compound, symmetry, case, theory, remark, eigenvalue of A(²⁹Si) closest to zero [MHz], ²⁹Si A-tensor principal component of second-largest magnitude [MHz], largest-magnitude principal component of A(²⁹Si) [MHz]
diamond cubic Si, Fd-3m, "interstitial vanadium (V, which isn't a vacancy), charge +1, spin 2, about D2d symmetry, nucleus: Si with 4 Si at 2.35 to 2.41 Å and 1 V at 2.74 Å, 2.74 Å from the atom with the most spin, mean of 4 alike", DFT-HSE06, the ground state is unsure; the isotropic part lacks core polarization, 1.09, 7.13, 8.14
4H-SiC, -, "Ge-vacancy pair (Ge_Si–Va_C), 4H polytype, charge +1, spin 1/2, on the hexagonal site of Si and the quasi-cubic site of C, about Cs symmetry, nucleus: Si with 3 C at 1.85 to 1.90 Å, with the most spin, mean of 2 alike", DFT-HSE06, the isotropic part lacks core polarization, -107, -110, -161
β-Si3N4, P63/m, "P on Si's site, charge 0, spin 1/2, about C1 symmetry, nucleus: Si with 4 N at 1.72 to 1.74 Å, 3.15 Å from the atom with the most spin", DFT-HSE06, this charge is never the stable one; the isotropic part lacks core polarization, -121, -122, -146
alpha-quartz SiO2, P3221, "vacancy of O next to a vacancy of Si, charge +1, spin 1/2, about C1 symmetry, nucleus: Si with 4 O at 1.60 to 1.64 Å, 4.33 Å from the atom with the most spin", DFT-HSE06, this charge is never the stable one; the isotropic part lacks core polarization, 0.88, 1.66, 1.75
zinc blende Si₀.₅Ge₀.₅, F4̄3m, "C-vacancy pair (C_Si–Va_Si), an ordered alloy, charge +1, spin 1/2, about Cs symmetry, nucleus: Si with 4 Ge at 2.40 to 2.41 Å, 6.12 Å from the atom with the most spin, mean of 2 alike", DFT-HSE06, sensitive to the k-mesh; the isotropic part lacks core polarization, -6.97, -7.54, -12.5
Si2N2O, Cmc21, "vacancy of Si, charge -3, spin 1/2, about C1 symmetry, nucleus: Si with 3 N at 1.63 to 1.77 Å and 1 O at 1.65 Å, 3.01 Å from the atom with the most spin", DFT-HSE06, the isotropic part lacks core polarization, 9.05, 9.43, 10.7